DFT results

[r²SCAN] CeReB4 in #55: interband ε2 (3 eV) = 14, interband ε2 (5 eV) = 11
[r2SCAN+rVV10] GaSiTe in R-3m: band centre from the valence band top (filled shells, Te 5s) = -11.52 eV, electrons per atom (filled shells, Te 5p) = 4.2, band centre from the valence band top (filled shells, Te 5p) = -3.16 eV
[r²SCAN] ZnMoO4 in #12: mean electron mass = 3.50 m_e
[r²SCAN] Sr2Ir4Sn3Bi in #115: mean Bader charge (Sr) = 1.44 e, mean Bader charge (Ir) = -1.20 e, mean Bader charge (Sn) = 0.52 e, mean Bader charge (Bi) = 0.35 e
[r2SCAN+U] Ba2SrCu2HgO6 in P4/mmm: quadrupole coupling size (Sr) = 46.1 MHz, highest NQR line (Sr) = 7.68 MHz, field gradient Vzz (Cu) = -4.39 ×10²¹ V/m², field gradient's asymmetry (Cu) = 0.00, quadrupole coupling size (Cu) = 23.4 MHz, highest NQR line (Cu) = 11.7 MHz
[r²SCAN] NdIr4B4 in #86: interband ε2 (0.5 eV) = 46, interband ε2 (0.75 eV) = 31, interband ε2 (1 eV) = 18, interband ε2 (1.25 eV) = 20, interband ε2 (1.5 eV) = 18, interband ε2 (2 eV) = 19
[r2SCAN+rVV10] CeBiCl6 in #12: volume = 30.6 Å³/atom
[r²SCAN] Ti4FeCo in #123: states at the Fermi level = 0.94 per eV per atom
[r²SCAN] ScCo2IrB in P4/mmm: reflectance (450 nm) = 50 %, reflectance (550 nm) = 49 %, reflectance (633 nm) = 51 %, reflectance (650 nm) = 51 %
[r2SCAN+rVV10 shifted to the HSE06 gap] LiBaLaCl6 in #163: refractive index at long wavelengths = 1.67, electronic permittivity = 2.80, refractive index at 589 nm = 1.69, birefringence at long wavelengths = 0.016, birefringence at 589 nm = 0.017, Abbe number = 46
[r²SCAN] Ti6NbSb in #38: elastic constant (C11) = 152 GPa, elastic constant (C12) = 117 GPa, elastic constant (C13) = 61.4 GPa, elastic constant (C22) = 146 GPa, elastic constant (C23) = 92.6 GPa, elastic constant (C33) = 188 GPa
[r2SCAN shifted to the HSE06 gap] Mn2ScS4 in #76: calculated onset above band gap = 0.06 eV, onset of direct absorption at 10 per μm = 1.81 eV, direct absorption at 589 nm = 12 per μm, efficiency of an ideal solar cell 0.5 μm thick by direct absorption = 28.9 %
[r2SCAN+rVV10] KNaTeBr6 in #149: distance to the next valence band = 0.31 eV
[r²SCAN] SrRh4Sb12 in #204: interband ε2 (0.5 eV) = 33, interband ε2 (0.75 eV) = 20, interband ε2 (1 eV) = 7.4, interband ε2 (1.25 eV) = 6.9, interband ε2 (1.5 eV) = 11, interband ε2 (2 eV) = 26
[r²SCAN] Mg14NbZn in #187: nearest neighbours (Mg–Mg) = 3.02 Å, nearest neighbours (Mg–Zn) = 3.04 Å, nearest neighbours (Mg–Nb) = 3.05 Å
[r²SCAN] Ta6CN2 in P-31m: field gradient's asymmetry (N) = 0.00, quadrupole coupling size (N) = 0.047 MHz, highest NQR line (N) = 0.035 MHz